Computed values

a-InGaZnO$_{4}$ cooled at a rate of 3 × 10¹² K/s, O atom (bonded to 2 In and 1 Ga; 2.57 Å from the defect) at an O vacancy (charge 0; the missing O was bonded to 3 In and 1 Zn; nearest metals In at 1.4 Å, In at 2.0 Å, In at 2.7 Å, Zn at 2.7 Å and Ga at 3.1 Å)
functional: HSE06 on r2SCAN geometries
remark: such values missed their lab check; a learned potential made the glass; it may ionize in a larger cell; the sign means little, as η is near 1
¹⁷O NMR quadrupolar coupling parameter C_Q: 4.93 MHz